DFT results

Crystal	Symmetry	System	Functional	Remark	Energy of substitution [eV]
C54 RuAl2	-	Pb_{Al} center, sublattice concentration 1/32	hybrid DFT (HSE06)	-	3.74
LaAuS2	#7	Se_{S} center (next to 2 Au), sublattice concentration 1/16	hybrid DFT (HSE06)	-	0.26
CaGeO3 wollastonite	#2	Se_{O} center (site 8 of 9), sublattice concentration 1/18	DFT (PBEsol)	-	3.65
β-InSe	P63/mmc	Zn substituting for Se, 1 in 16	r²SCAN+D3(BJ)	doubtful	3.22
alpha-cristobalite-type BeF2	-	Cl_{F} center, sublattice concentration 1/16	r²SCAN+D3(BJ)-ATM	-	2.91
RbKAuSb	#38	Si_{Sb} center (10-fold site), sublattice concentration 1/8	DFT (PBEsol)	-	1.61
zeta′-Au5Sn	-	Ta_{Au} center (next to 10 Au and 2 Sn), sublattice concentration 1/20	BEEF-vdW	doubtful: it includes the strain energy of another functional's geometry	0.77
Zr2TiS6	#164	P_{S} center (site 2 of 3), sublattice concentration 1/24	r²SCAN+D3(BJ)-ATM	doubtful	2.92